First-principles data

According to r²SCAN+rVV10, a 2D sheet of Sn2GeMgO4 (-0.8% uniaxial strain along the shortest lattice vector) has an electron effective mass of 1.49 m_0.
At the DFT (PBEsol) level, LaBiAl2O6 (I-42m) (+1.5% strain along the [100] axis, no transverse cell relaxation) shows an E_strained − E_unstrained of 2.372 meV/atom and a stress along the uniaxial loading direction (positive for tension) of 5.095 GPa.
According to revPBE, CoCu (R-3m) has a ΔEf of 0.1 eV per atom.
At the SevenNet-0 (machine-learned potential) level, NaIF2 (R-3m) shows a mean atomic volume of 23 Å3/atom.